Computed values

MACE-MPA-0 (machine-learned potential) gives trigonal ordered AgAl0.5In0.5O2 (space group #162) a bulk modulus K of 132 GPa.

PET-MAD-S 1.6+D3(BJ) (machine-learned potential) predicts that ZnSiN2 (space group P3m1) has a bulk modulus K of 191 GPa.

SevenNet-0 (machine-learned potential) predicts that tetragonal barium tellurate (BaTeO4) (space group #88) has a bulk modulus K of 52 GPa.

PET-OMat-S (machine-learned potential) predicts that BiSb3Se3Te3 (space group Cm) has a bulk modulus K of 17 GPa.

MACE-MPA-0 (machine-learned potential) gives orthorhombic ordered TiTa0.5Nb0.5O4 (space group #71) a bulk modulus K of 196 GPa.

DFT (LDA) predicts that HgCdTe2 (space group I-42d) has a bulk modulus K of 49 GPa.

SevenNet-l3i5 (machine-learned potential) predicts that monoclinic ordered BeSiAs1.5P0.5 (space group #6) has a bulk modulus K of 79 GPa.

PET-MAD-S 1.6+D3(BJ) (machine-learned potential) predicts that tetragonal ordered CdSi0.5Ge0.5As2 (space group #82) has a bulk modulus K of 65 GPa.

PET-OMAD-S (machine-learned potential) predicts that orthorhombic ordered Mg0.5Cd0.5AlInS4 (space group #44) has a bulk modulus K of 74 GPa.

DFT (LDA) predicts that cubic ordered InSb0.25P0.75 (space group #215) has a bulk modulus K of 63 GPa.

DFT-PBEsol predicts that bcc iron has a bulk modulus K of 226 GPa. Measurements on it find a bulk modulus of 168.3 GPa (bcc).

MACE-MPA-0 (machine-learned potential) predicts that EuAg2Au3 (space group P6/mmm) has a bulk modulus K of 78 GPa.

rigid-ion Morse (force field) gives trigonal barium strontium titanium oxide Ba2SrTi3O9 (space group #164) a bulk modulus K of 164 GPa.

DFT-PBEsol gives orthorhombic IrPtGeSi (space group #26) a bulk modulus K of 202 GPa.

DFT-PBEsol predicts that In2Ga2AlP5 (space group Cm) has a bulk modulus K of 77 GPa.

PET-OMat-S (machine-learned potential) gives monoclinic SnPbSi3Ge5 (space group #8) a bulk modulus K of 55 GPa.

SevenNet-l3i5 (machine-learned potential) predicts that monoclinic TiSiN2O (space group #4) has a bulk modulus K of 112 GPa.

PBE+D3(BJ) gives rhombohedral lead tin iodide PbSnI6 (space group #146) a bulk modulus K of 12 GPa.

PET-MAD-S 1.6+D3(BJ) (machine-learned potential) gives tetragonal ordered MgSn0.5Si0.5N2 (space group #82) a bulk modulus K of 154 GPa.

PET-OMat-S (machine-learned potential) gives tetragonal Fe-Co-Pd compound Fe2CoPd (space group #123) a bulk modulus K of 170 GPa.

PET-OMat-S+D3(BJ) (machine-learned potential) predicts that orthorhombic ordered W0.5Mo0.5Se1.5Te0.5 (space group #31) has a bulk modulus K of 57 GPa.

DFT-PBE predicts that MgIn2Sn (space group Cmmm) has a bulk modulus K of 40 GPa.

DFT (LDA) gives SnGeO2 (space group P4mm) a bulk modulus K of 55 GPa.

SevenNet-l3i5+D3(BJ) (machine-learned potential) gives orthorhombic ordered Sn0.5Ge0.125Si0.375 (space group #25) a bulk modulus K of 62 GPa.

PET-MAD-S 1.6 (machine-learned potential) predicts that Hg3ZnSe2TeS (space group Pm) has a bulk modulus K of 48 GPa.

PET-OMat-S (machine-learned potential) predicts that cubic ordered Mg0.25Zn0.75O (space group #221) has a bulk modulus K of 157 GPa.

PET-OMat-S (machine-learned potential) predicts that orthorhombic Rb4PCl (space group #31) has a bulk modulus K of 7 GPa.

PET-OMAD-S (machine-learned potential) predicts that orthorhombic ordered W0.5Mo0.5Si2 (space group #67) has a bulk modulus K of 209 GPa.

SevenNet-l3i5 (machine-learned potential) predicts that Hf2ZrSnO8 (space group Cm) has a bulk modulus K of 172 GPa.

MACE-MPA-0 (machine-learned potential) predicts that trigonal ordered MgSn0.25Si0.75N2 (space group #156) has a bulk modulus K of 129 GPa.

PBE+D3(BJ) gives tetragonal BiAsF10 (space group #83) a bulk modulus K of 17 GPa.

DFT-PBE predicts that Li2GaAlO4 (space group C2/m) has a bulk modulus K of 132 GPa.